Calculated properties

HSE06 hybrid DFT predicts that an indium dopant on a scandium site (In_Sc) (site 2 of 2) in Sc₂AlN₃ (Pmmn) (1/16 substitution) has a computed widest DOS gap near the Fermi level EF of 1.653 eV and a computed HOMO-LUMO gap of 1.653 eV. LAK gives I substituting for Cl (3-fold site) in CsBeCl3 (C2/m) (1 in 18) a computed widest DOS gap near the Fermi level EF of 5.304 eV and a computed HOMO-LUMO gap of 5.304 eV.